Computed values

Crystal, Symmetry, Case, Functional, Surface formation energy [J m-2]
cotunnite-type calcium hydride(010), -, film 8.9 angstroms in thickness, PBE, 0.65
BaScGa8, C2/m, "(010) surface, 4.6 Å film", MACE-MPA-0 (machine-learned potential), 0.58
Hf2TiC3(001), Immm, film 9.6 angstroms in thickness, SevenNet-0 (machine-learned potential), 3.18
zirconium mononitride (ZrN), P63/mmc, "(10-10)-oriented surface, film 5.5 angstroms in thickness", PBE, 1.98